At the HSE06 level, HfRuGa$_{5}$ [P4/mmm] shows a C$_{44}$ of 58.68 GPa, a Hill-averaged Poisson ratio of 0.310, a longitudinal sound speed in the polycrystalline material of 4.645 km s⁻¹, an aggregate shear-wave velocity V$_{S}$ of 2.436 km s⁻¹ and a θ$_{D}$^el of 316.7 K.
According to SevenNet-0 (machine-learned potential), Hf2NSe [P63/mmc] has a C$_{44}$ of 65.48 GPa, a Hill-averaged Poisson ratio of 0.323, a longitudinal sound speed in the polycrystalline material of 4.684 km s⁻¹, an aggregate shear-wave velocity V$_{S}$ of 2.395 km s⁻¹ and a θ$_{D}$^el of 320.0 K.
According to MACE-MPA-0 (machine-learned potential), Ta$_{4}$CuGa [I422] has a C$_{44}$ of 68.52 GPa, a Hill-averaged Poisson ratio of 0.359, a longitudinal sound speed in the polycrystalline material of 4.253 km s⁻¹, an aggregate shear-wave velocity V$_{S}$ of 1.994 km s⁻¹ and a θ$_{D}$^el of 262.4 K.
At the SevenNet-l3i5 (machine-learned potential) level, Sn2GeSi9 [P3m1] shows a C$_{44}$ of 27.15 GPa, a Hill-averaged Poisson ratio of 0.300, a Vickers hardness H$_{V}$ from an empirical formula of 4.825 GPa, a longitudinal sound speed in the polycrystalline material of 5.749 km s⁻¹, an aggregate shear-wave velocity V$_{S}$ of 3.073 km s⁻¹ and a θ$_{D}$^el of 359.2 K.
At the PBEsol level, Ge$_{3}$SnSeTe$_{3}$ [P4/mmm] shows a C$_{44}$ of 22.74 GPa, a Hill-averaged Poisson ratio of 0.215, a longitudinal sound speed in the polycrystalline material of 4.081 km s⁻¹, an aggregate shear-wave velocity V$_{S}$ of 2.460 km s⁻¹ and a θ$_{D}$^el of 272.4 K.
At the MACE-MPA-0 (machine-learned potential) level, MoAl$_{5}$ [P-62m] shows a C$_{44}$ of 37.42 GPa, a Hill-averaged Poisson ratio of 0.313, a longitudinal sound speed in the polycrystalline material of 6.944 km s⁻¹, an aggregate shear-wave velocity V$_{S}$ of 3.623 km s⁻¹ and a θ$_{D}$^el of 485.8 K.
At the MACE-MPA-0 (machine-learned potential) level, Ta$_{2}$W$_{3}$Ge [R-3m] shows a C$_{44}$ of 78.01 GPa, a Hill-averaged Poisson ratio of 0.344, a longitudinal sound speed in the polycrystalline material of 4.750 km s⁻¹, an aggregate shear-wave velocity V$_{S}$ of 2.314 km s⁻¹ and a θ$_{D}$^el of 302.1 K.
According to PET-MAD-S 1.6 (machine-learned potential), Be3CdSe2Te2 [R3m] has a C$_{44}$ of 27.51 GPa, a Hill-averaged Poisson ratio of 0.259, a longitudinal sound speed in the polycrystalline material of 4.415 km s⁻¹, an aggregate shear-wave velocity V$_{S}$ of 2.519 km s⁻¹ and a θ$_{D}$^el of 294.5 K.
At the SevenNet-l3i5 (machine-learned potential) level, CsRbTeF$_{6}$ [P3] shows a C$_{44}$ of 8.77 GPa, a Hill-averaged Poisson ratio of 0.321, a longitudinal sound speed in the polycrystalline material of 2.631 km s⁻¹, an aggregate shear-wave velocity V$_{S}$ of 1.351 km s⁻¹ and a θ$_{D}$^el of 165.7 K.
At the MACE-MPA-0+D3(BJ) (machine-learned potential) level, RbIrS2 [R-3m] shows a C$_{44}$ of 31.34 GPa, a Hill-averaged Poisson ratio of 0.282, a longitudinal sound speed in the polycrystalline material of 4.202 km s⁻¹, an aggregate shear-wave velocity V$_{S}$ of 2.316 km s⁻¹ and a θ$_{D}$^el of 279.0 K.
At the MACE-MPA-0 (machine-learned potential) level, BeCdSn$_{2}$Sb$_{4}$ [I-42m] shows a C$_{44}$ of 21.53 GPa, a highest phonon frequency at q = 0 for the cell used in the calculation of 454.0 cm-1, a Hill-averaged Poisson ratio of 0.351, a longitudinal sound speed in the polycrystalline material of 3.514 km s⁻¹, an aggregate shear-wave velocity V$_{S}$ of 1.683 km s⁻¹ and a θ$_{D}$^el of 178.0 K.
According to PET-MAD-S 1.6 (machine-learned potential), Ga$_{3}$Al$_{3}$B$_{2}$Sb$_{8}$ [R3m] has a C$_{44}$ of 31.70 GPa, a Hill-averaged Poisson ratio of 0.246, a Vickers hardness H$_{V}$ from an empirical formula of 5.250 GPa, a longitudinal sound speed in the polycrystalline material of 4.513 km s⁻¹, an aggregate shear-wave velocity V$_{S}$ of 2.619 km s⁻¹ and a θ$_{D}$^el of 290.9 K.
According to PBEsol, In3As2P [I-4m2] has a C$_{44}$ of 37.20 GPa, a Hill-averaged Poisson ratio of 0.295, a Vickers hardness H$_{V}$ from an empirical formula of 4.218 GPa, a longitudinal sound speed in the polycrystalline material of 4.246 km s⁻¹, an aggregate shear-wave velocity V$_{S}$ of 2.289 km s⁻¹ and a θ$_{D}$^el of 252.8 K.
According to SevenNet-0 (machine-learned potential), Hf2Ti2C3 [I4/mmm] has a C$_{44}$ of 77.85 GPa, a Hill-averaged Poisson ratio of 0.274, a longitudinal sound speed in the polycrystalline material of 6.196 km s⁻¹, an aggregate shear-wave velocity V$_{S}$ of 3.459 km s⁻¹ and a θ$_{D}$^el of 487.4 K.
At the SevenNet-l3i5 (machine-learned potential) level, V$_{2}$WNb$_{2}$ [R-3m] shows a C$_{44}$ of 40.01 GPa, a Hill-averaged Poisson ratio of 0.420, a longitudinal sound speed in the polycrystalline material of 5.019 km s⁻¹, an aggregate shear-wave velocity V$_{S}$ of 1.868 km s⁻¹ and a θ$_{D}$^el of 251.6 K.
At the PBEsol level, K$_{3}$Au$_{2}$I [P4/mmm] shows a C$_{44}$ of 7.13 GPa, a Hill-averaged Poisson ratio of 0.284, a longitudinal sound speed in the polycrystalline material of 2.253 km s⁻¹, an aggregate shear-wave velocity V$_{S}$ of 1.237 km s⁻¹, a θ$_{D}$^el of 129.0 K and a harmonic mean of the directional hole effective masses of 0.259 mₑ.
At the MACE-MPA-0 (machine-learned potential) level, ZrCu$_{2}$Sn [P6$_{3}$/mmc] shows a C$_{44}$ of 50.61 GPa, a Hill-averaged Poisson ratio of 0.365, a longitudinal sound speed in the polycrystalline material of 4.662 km s⁻¹, an aggregate shear-wave velocity V$_{S}$ of 2.152 km s⁻¹ and a θ$_{D}$^el of 280.5 K.
According to PET-OMat-S (machine-learned potential), Al$_{4}$BAs$_{3}$Sb$_{2}$ [R3m] has a C$_{44}$ of 28.52 GPa, a Hill-averaged Poisson ratio of 0.282, a Vickers hardness H$_{V}$ from an empirical formula of 4.615 GPa, a longitudinal sound speed in the polycrystalline material of 5.008 km s⁻¹, an aggregate shear-wave velocity V$_{S}$ of 2.758 km s⁻¹ and a θ$_{D}$^el of 316.1 K.
At the PET-OMat-S (machine-learned potential) level, ScTiAu$_{2}$ [P4/mmm] shows a C$_{44}$ of 46.98 GPa, a Hill-averaged Poisson ratio of 0.394, a longitudinal sound speed in the polycrystalline material of 3.761 km s⁻¹, an aggregate shear-wave velocity V$_{S}$ of 1.576 km s⁻¹ and a θ$_{D}$^el of 200.3 K.
According to PET-MAD-S 1.6 (machine-learned potential), NaBa$_{2}$TlI$_{6}$ [R3] has a C$_{44}$ of 4.44 GPa, a Hill-averaged Poisson ratio of 0.417, a longitudinal sound speed in the polycrystalline material of 1.961 km s⁻¹, an aggregate shear-wave velocity V$_{S}$ of 0.738 km s⁻¹ and a θ$_{D}$^el of 68.28 K.
At the PET-OMAD-S (machine-learned potential) level, SrCa$_{2}$S$_{3}$ [P-3m1] shows a C$_{44}$ of 45.25 GPa, a Hill-averaged Poisson ratio of 0.232, a longitudinal sound speed in the polycrystalline material of 5.861 km s⁻¹, an aggregate shear-wave velocity V$_{S}$ of 3.464 km s⁻¹ and a θ$_{D}$^el of 397.7 K.
At the PET-OMAD-S (machine-learned potential) level, WNi$_{2}$ [P6/mmm] shows a C$_{44}$ of 54.31 GPa, a Hill-averaged Poisson ratio of 0.343, a longitudinal sound speed in the polycrystalline material of 5.276 km s⁻¹, an aggregate shear-wave velocity V$_{S}$ of 2.579 km s⁻¹ and a θ$_{D}$^el of 376.4 K.
At the EAM (force field) level, TiAu3 [P4/mmm] shows a C$_{44}$ of 40.50 GPa, a Hill-averaged Poisson ratio of 0.415, a longitudinal sound speed in the polycrystalline material of 3.392 km s⁻¹, an aggregate shear-wave velocity V$_{S}$ of 1.295 km s⁻¹ and a θ$_{D}$^el of 168.6 K.
At the SevenNet-l3i5+D3(BJ) (machine-learned potential) level, CaSn2N2 [R-3m] (remark: doubtful: it relaxed to a cell whose proportions differ from the given one's by over 8%) shows a C$_{44}$ of 8.63 GPa and a Hill-averaged Poisson ratio of 0.388.
According to PBEsol, Nb2WMo [Fm-3m] has a C$_{44}$ of 72.62 GPa, a direction-averaged Drude plasma frequency of 8.337 eV, a product of resistivity and electron mean free path, averaged over directions of 6.523 10⁻¹⁶ Ω m², a Hill-averaged Poisson ratio of 0.335, a longitudinal sound speed in the polycrystalline material of 5.537 km s⁻¹ and an aggregate shear-wave velocity V$_{S}$ of 2.758 km s⁻¹.
At the PET-OMat-S (machine-learned potential) level, Pt2CuGa2 [P-3m1] shows a C$_{44}$ of 38.14 GPa, a Hill-averaged Poisson ratio of 0.389, a longitudinal sound speed in the polycrystalline material of 3.864 km s⁻¹, an aggregate shear-wave velocity V$_{S}$ of 1.650 km s⁻¹ and a θ$_{D}$^el of 218.9 K.
At the PET-OMat-S (machine-learned potential) level, Sr$_{3}$STe$_{2}$ [P-3m1] shows a C$_{44}$ of 29.53 GPa, a Hill-averaged Poisson ratio of 0.240, a longitudinal sound speed in the polycrystalline material of 3.882 km s⁻¹, an aggregate shear-wave velocity V$_{S}$ of 2.270 km s⁻¹ and a θ$_{D}$^el of 230.6 K.
At the HSE06 level, Cr$_{2}$InB [P6$_{3}$/mmc] (remark: doubtful) shows a C$_{44}$ of 61.84 GPa, a Hill-averaged Poisson ratio of 0.116, a longitudinal sound speed in the polycrystalline material of 4.406 km s⁻¹, an aggregate shear-wave velocity V$_{S}$ of 2.903 km s⁻¹ and a θ$_{D}$^el of 386.1 K.
At the SevenNet-0 (machine-learned potential) level, CsAgTe [P63/mmc] shows a C$_{44}$ of 5.07 GPa, a Hill-averaged Poisson ratio of 0.292, a longitudinal sound speed in the polycrystalline material of 2.323 km s⁻¹, an aggregate shear-wave velocity V$_{S}$ of 1.259 km s⁻¹ and a θ$_{D}$^el of 122.5 K.
At the PET-OMat-S+D3(BJ) (machine-learned potential) level, Zn$_{7}$Se$_{5}$Te$_{2}$ [R3m] shows a C$_{44}$ of 21.26 GPa, a Hill-averaged Poisson ratio of 0.309, a longitudinal sound speed in the polycrystalline material of 4.081 km s⁻¹, an aggregate shear-wave velocity V$_{S}$ of 2.146 km s⁻¹ and a θ$_{D}$^el of 246.9 K.
According to PET-OMAD-S (machine-learned potential), stannite Cu2CdGeSe4 [I-42m] has a C$_{44}$ of 31.61 GPa, a Hill-averaged Poisson ratio of 0.341, a longitudinal sound speed in the polycrystalline material of 4.011 km s⁻¹, an aggregate shear-wave velocity V$_{S}$ of 1.971 km s⁻¹ and a θ$_{D}$^el of 233.1 K.
At the PET-OMAD-S (machine-learned potential) level, NbAl [P-6m2] shows a C$_{44}$ of 86.45 GPa, a Hill-averaged Poisson ratio of 0.352, a longitudinal sound speed in the polycrystalline material of 5.825 km s⁻¹, an aggregate shear-wave velocity V$_{S}$ of 2.780 km s⁻¹ and a θ$_{D}$^el of 363.4 K.